formula, symmetry, method, highest long-lived on-site d-electron moment in the paramagnetic (PM) phase [Bohr magnetons], largest instantaneous d-shell magnetic moment [Bohr magnetons]
tetragonal MnCd4S4Se, "I-4, No. 82", PBEsol+DMFT, 4.787, 4.809